DFT results

According to r²SCAN, ordered Cd<sub>0.5</sub>Zn<sub>0.5</sub>S (space group P3m1, no. 156) has a cadmium electric field gradient (V<sub>zz</sub>) of -0.89 ×10²¹ V/m², an EFG asymmetry parameter η at the Cd site of 0.00, a zinc electric field gradient (V<sub>zz</sub>) of -0.84 ×10²¹ V/m², an EFG asymmetry parameter η at the Zn site of 0.00, an absolute value of eQV_zz/h at the zinc nucleus of 2.48 MHz and a position of the highest-frequency peak in the zinc NQR spectrum of 0.745 MHz.